First-principles data

- (01-3) triclinic GaAl4Cr2V5O18 surface in P-1: DFT-r2SCAN surface energy per unit area 1.61 J m-2